Calculated properties

HSE06 on r²SCAN geometries predicts that an O atom (bonded to 2 Ga and 1 Zn; 2.57 Å from the defect) at an O vacancy holding two H (charge 0; as two H on metals; the missing O was bonded to 1 In, 1 Ga and 1 Zn; nearest metals Zn at 2.6 Å, In at 2.6 Å, Ga at 2.7 Å, Zn at 2.9 Å and Zn at 3.2 Å) in reduced-density amorphous InGaZnO4 (ρ = 5.53 g cm⁻³) (remark: such values missed their lab check; a learned potential made the glass) has a ¹⁷O quadrupolar coupling constant C_Q of 5.60 MHz.